First-principles data

compound	space group	case	functional	remark	result
KSbSe2	P2/c	-	GGA-PBEsol	-	conduction-band effective mass 0.37 m_0
GaAlPSb	Pmm2	neutral Sb-on-Ga antisite (Sb_Ga), vs. pure elements, 32 atoms/cell	GGA-PBE	doubtful: it includes the strain energy of another functional's geometry	E_form 1.90 eV
GaAs	I-4m2	Si substituting for Ga, under -2% of biaxial strain in the (001) plane, 12.5% Si	GGA-PBE	-	unit-cell edge length a 3.997 Å; c-axis lattice parameter 5.908 Å; mean dopant-site bond length (CN = 4) 2.454 Å; ΔV/V (per-atom volumes) 0.684 %
CaMg2Sb2 (0001) surface	P-3m1	22.4 Å thick layer	GGA-PBEsol	-	calculated minimum direct band gap 1.638 eV
In2AlGaSb4	I-4	-	GGA-PBEsol	-	bulk modulus 48 GPa
ordered AlAs0.5Sb0.5	Cm	-	revPBE+D3	-	harmonic average of the effective mass of holes over crystal directions 0.209 m_0
B2 TiRu	-	Zr atom occupying a Ti lattice site (Zr_Ti), 1/16 substitution	r²SCAN	-	unit-cell edge length a 3.083 Å; mean dopant-site bond length (CN = 8) 2.714 Å; ΔV/V (per-atom volumes) 1.287 %
BaSrTiPbO6	Cm	-	SCAN	doubtful: it includes the strain energy of another functional's geometry	mixing energy relative to BaSrPb2O6 and BaSrTi2O6 in the Imm2 structure 19.84 meV per atom
Y2Re4Si2BC	C2/m	-	GGA-PBEsol	doubtful: the cell and its end members may not have kept one structure	mixing energy relative to YRe2SiC and YRe2SiB in the Cmcm structure -10.48 meV per atom
W2MoS3Se3	-	P substituting for Se (site 3 of 3) in a sheet, 16.7% P	GGA-PBEsol	-	calculated maximum gap around the Fermi energy 1.593 eV; calculated HOMO-LUMO energy gap ΔEHL 0.000 eV
LuOs2Si2	I4/mmm	(100) surface, 6.2 Å film	r2SCAN+rVV10	-	calculated band gap 0.00 eV
In2NCl	Pmn2_1	-	LDA	-	atomic volume 22.3 A^3/atom
cuprostibite (dicopper antimonide)	-	-1.5% biaxial strain in the (001) plane	vdW-DF-cx	-	density of electronic states g(E) within roughly 0.4 eV on either side of the Fermi level 0.292 states/eV per atom
NbGaC2 (11-20) surface	P-3m1	8.8 Å thick layer	GGA-PBEsol	-	surface energy γ 1.86 J/m^2
BiTaTe4 (1 0 0) surface	Pmn2_1	7.7 Å thick layer	HSE	-	electron affinity (EA) 4.17 eV
fluorite-type cobalt disilicide (1 1 1) surface	Fm-3m	15.5 Å thick layer	GGA-PBEsol	doubtful: it includes the strain energy of another functional's geometry	surface energy γ 1.73 J/m^2
Cd2SeTe	P-4m2	Sb substituting for Te, 25% Sb	LDA	-	unit-cell edge length a 4.318 Å; mean dopant-site bond length (CN = 4) 2.719 Å; ΔV/V (per-atom volumes) -0.489 %
Co3Cu2 (0 0 1) surface	C2/m	7.9 Å thick layer	GGA-PBE	-	density of electronic states g(E) within roughly 0.2 eV on either side of the Fermi level 1.010 states/eV per atom; spin polarization around the Fermi energy -65.53 %; largest single-site spin moment (m_max) 1.708 μ_B
CSi7	Amm2	neutral Si-on-C antisite (Si_C), simulation box of 32 atoms	GFN1-xTB (tight binding)	-	density of electronic states g(E) within roughly 0.4 eV on either side of the Fermi level 0.154 states/eV per atom
WMoSe2Te2	P-6m2	neutral W vacancy (V_W), vs. pure elements, 24 atoms/cell	rev-vdW-DF2	-	E_form 4.37 eV
GeSiN2O	P1	Al atom occupying a Ge lattice site (Al_Ge), 1/7 substitution	r²SCAN	-	net spin magnetization integrated over the cell 1 μ_B; largest single-site spin moment (m_max) 0.213 μ_B
ordered PdSi0.5Ge0.5 (0 0 1) surface	P2_1	10.7 Å thick layer	GGA-PBE	-	surface energy γ 0.58 J/m^2
ordered ZnSe0.8Te0.2 (11-20) surface	R3m	6.0 Å thick layer	SCAN	-	calculated minimum direct band gap 2.335 eV
ordered AlAs0.5P0.5	P-4m2	-	GFN1-xTB (tight binding)	-	mixing energy relative to AlAs and AlP in the F-43m structure -28.20 meV per atom